DFT results

ScBi3S3Te3 [No. 6]; r2SCAN+rVV10; average Sc-site bond length (6 nearest neighbors) 2.726 angstrom
Sc6P2SbAs3 [No. 8]; DFT-r2SCAN; average Sc-site bond length (6 nearest neighbors) 2.747 angstrom
ordered In0.6Sc0.4N [No. 12]; DFT-r2SCAN; average Sc-site bond length (6 nearest neighbors) 2.274 angstrom
GeScSbTe4 [No. 8]; r2SCAN+rVV10; average Sc-site bond length (6 nearest neighbors) 2.959 angstrom